DFT results

Task: estimate the RPBE at r²SCAN's lattice result for C on Al's site next to a vacancy of O in α-Al2O3 [R-3c] (charge +1, C1 symmetry).
Answer: mean separation of the defect's carbon atom from 2 neighbouring oxygen atoms 1.345 Å

Task: estimate the r2SCAN result for a carbon-for-oxygen substitution (CO) in bixbyite In2O3 (C1 geometry, q = +2).
Answer: mean separation of the defect's carbon atom from 2 neighbouring oxygen atoms 1.286 Å and net spin magnetic moment 0 μ_B

Task: estimate the HSE06 at r²SCAN's lattice result for a carbon-for-oxygen substitution neighboring a magnesium-for-gallium substitution (CO–MgGa) in monoclinic Ga2O3 (net charge +2, Ga and O sites with coordination numbers 6 and 3 respectively, defect symmetry C1).
Answer: mean separation of the defect's carbon atom from 2 neighbouring oxygen atoms 1.385 Å

Task: estimate the PBEsol at r²SCAN's lattice result for interstitial C in monoclinic HfO2 [P21/c] (charge +2, C1 symmetry).
Answer: mean separation of the defect's carbon atom from 2 neighbouring oxygen atoms 1.325 Å

Task: estimate the HSE06 at r²SCAN's lattice result for a carbon-for-oxygen substitution neighboring a silicon-for-zirconium substitution (CO–SiZr) in monoclinic ZrO2 [P21/c, monoclinic] (q = +4, 3-coordinate O site, point group C1).
Answer: mean separation of the defect's carbon atom from 2 neighbouring oxygen atoms 1.270 Å and mean separation of the defect's silicon atom from 2 neighbouring oxygen atoms 1.714 Å

Q: What does RPBE at r²SCAN's lattice give for C on O's site in rutile SnO2 [P42/mnm] (charge +2, C1 symmetry)?
A: The mean separation of the defect's carbon atom from 2 neighbouring oxygen atoms is 1.297 Å.

Task: estimate the r2SCAN result for a carbon-for-silicon substitution neighboring the oxygen vacancy (CSi–VO) in alpha-quartz SiO2 (C1 geometry, q = -2) (remark: the structure may be metastable in r2SCAN).
Answer: mean separation of the defect's carbon atom from 2 neighbouring oxygen atoms 1.436 Å and net spin magnetic moment 0 μ_B